Simulation summary

According to MACE-MPA-0 (machine-learned potential), hexagonal TaSnSe$_{2}$ (P$\bar{6}$m2) (-1.5% axial strain in the [1$\bar{1}$00] direction) (remark: without LO-TO splitting) has a highest phonon wavenumber at q = 0 (without LO–TO splitting) of 254 cm-1.